formula; case; theory; remark; result
gas-phase reaction Ni(dmamp)2 + NH3 → Ni(NH2)(dmamp) + Hdmamp; dmamp: 1-dimethylamino-2-methyl-2-propoxo; r2SCAN-D4//PBE0-D3(BJ); "not checked against measurements; a ground state's spin is unsure; the program warned about an electronic state"; reaction enthalpy at 298 K 120.6 kJ mol⁻¹
gas-phase reaction Si(NEt2)4 + NH3 → Si(NH2)(NEt2)3 + HNEt2; -; ωB97M(2)//PBE0-D3(BJ); not checked against measurements; reaction enthalpy at 298 K 3.7 kJ mol⁻¹
gas-phase reaction SiMe3(NHMe) → SiHMe3 + HN=CH2; -; ωB97M-V//PBE0-D3(BJ); not checked against measurements; "reaction enthalpy at 298 K 164.3 kJ mol⁻¹; Gibbs free energy change of the reaction at 298 K and 1 bar 121 kJ mol⁻¹; Gibbs free energy change of the reaction at 500 K and 1 bar 91 kJ mol⁻¹; Gibbs free energy change of the reaction at 700 K and 1 bar 61 kJ mol⁻¹"
gas-phase reaction SiMe3(nBu) → SiHMe3 + C4H8; C4H8: 1-butene; CCSD(T)//PBE0-D3(BJ); not checked against measurements; reaction enthalpy at 298 K 117.1 kJ mol⁻¹
gas-phase reaction Al(N(CH3)2)(C2H5)2 → AlH(N(CH3)2)(C2H5) + C2H4; -; PBE0-D3(BJ); the same calculation in ωB97M-V missed its lab check; "reaction enthalpy at 298 K 130.7 kJ mol⁻¹; entropy of reaction at 298 K and 1 bar 147 J/(mol K)"
gas-phase reaction SiH2(NHtBu)2 + NH3 → SiH(NH2)(NHtBu)2 + H2; -; ωB97M(2)//PBE0-D3(BJ); -; reaction enthalpy at 298 K -55.5 kJ mol⁻¹
gas-phase conversion of MoI₄ to Mo(SiH₃)I₃ via silylation by SiH₄ with release of HI; -; CCSD(T)//ωB97X-D3(BJ); not checked against measurements; enthalpy of reaction at 298 K 99.9 kJ mol⁻¹
gas-phase oxidative addition MoCp(CO)(NO) + HCl → MoHCpCl(CO)(NO); -; ωB97M-V//ωB97X-D3(BJ) (ωB97X-V for some structures); this method missed its lab check on transition metals' reaction enthalpies; "enthalpy of reaction at 298 K -162.6 kJ mol⁻¹; molar Gibbs energy change on reaction at 100 °C and a pressure of 1 bar -107.0 kJ mol⁻¹; molar Gibbs energy change on reaction at 200 °C and a pressure of 1 bar -91.8 kJ mol⁻¹; molar Gibbs energy change on reaction at 300 °C and a pressure of 1 bar -76.6 kJ mol⁻¹; molar Gibbs energy change on reaction at 400 °C and a pressure of 1 bar -61.6 kJ mol⁻¹"
the gas-phase ligand exchange RhCl(PF3)2 + Si2H6 → RhH(PF3)2 + SiH3SiH2Cl; -; r2SCAN-D4//ωB97X-D3(BJ); not checked against measurements; enthalpy of reaction at 298 K 21.9 kJ mol⁻¹
gas-phase ligand exchange between AlCl₃ and Al(CH₃)₃ to form Al(CH₃)Cl₂ and Al(CH₃)₂Cl; -; PBE0-D3(BJ)//ωB97X-D3(BJ); not checked against measurements; enthalpy of reaction at 298 K -36.9 kJ mol⁻¹
the gas-phase reaction Al(N(CH3)2)(CH3)2 → Al(CH3N)(CH3)2 + CH3; -; ωB97M(2)//PBE0-D3(BJ); not checked against measurements; reaction enthalpy at 298 K 372.7 kJ mol⁻¹
gas-phase reaction Cu(acac)2 + H2 → CuH(acac) + Hacac; acac: acetylacetonato; ωB97M-V//PBE0-D3(BJ); not checked against measurements; "reaction enthalpy at 298 K 136.2 kJ mol⁻¹; Gibbs free energy change of the reaction at 298 K and 1 bar 111 kJ mol⁻¹; Gibbs free energy change of the reaction at 500 K and 1 bar 92 kJ mol⁻¹; Gibbs free energy change of the reaction at 700 K and 1 bar 74 kJ mol⁻¹"
gas-phase ligand redistribution reaction Si(CH₃)₃(N(CH₃)₂) + SiH₂Cl₂ → SiCl(CH₃)₂(N(CH₃)₂) + SiH₂ClCH₃; -; PBE0-D3(BJ)//ωB97X-D3(BJ); not checked against measurements; enthalpy of reaction at 298 K -35.9 kJ mol⁻¹
gas-phase conversion of Ga(CH₃)₃ to Ga(SiHCl₂)(CH₃)₂ via silylation by SiH₂Cl₂ with release of CH₄; -; PW6B95-D3(BJ)//ωB97X-D3(BJ); not checked against measurements; enthalpy of reaction at 298 K -36.0 kJ mol⁻¹
the gas-phase ligand exchange CuCl + Al(CH3)3 → Cu(CH3) + Al(CH3)2Cl; -; PBE0-D3(BJ)//ωB97X-D3(BJ); not checked against measurements; enthalpy of reaction at 298 K -31.8 kJ mol⁻¹
gas-phase reaction SiI(CH3)3 → Si(CH3)3 + I; -; ωB97M(2)//PBE0-D3(BJ); not checked against measurements; reaction enthalpy at 298 K 345.3 kJ mol⁻¹